Calculated properties

trigonal Cd6Se2STe3 in P31m, no. 157; PET-OMat-S (machine-learned potential); bulk modulus B: 40 GPa
monoclinic GeSi5 in C2/m, no. 12; GFN1-xTB (tight binding); bulk modulus B: 83 GPa
monoclinic In2GaAlSb3As in Cm, no. 8; PET-OMAD-S (machine-learned potential); bulk modulus B: 49 GPa
rhombohedral Sc4InN5 in R-3m, no. 166; PET-MAD-S 1.6 (machine-learned potential); bulk modulus B: 197 GPa